Within r2SCAN + T-matrix and Boltzmann transport, B_Si in 4H-silicon carbide (space group P63mc) (4H polytype, hexagonal (h) Si site, charge -1, no free-carrier scattering, averaged over directions) (remark: this method missed its lab check on dopants that give free carriers; the defect's scattering is probably a little low) is found to have a critical defect density nc for a 10% loss of lattice thermal conductivity (LTC) at room temperature of 5.6e+19 cm⁻³.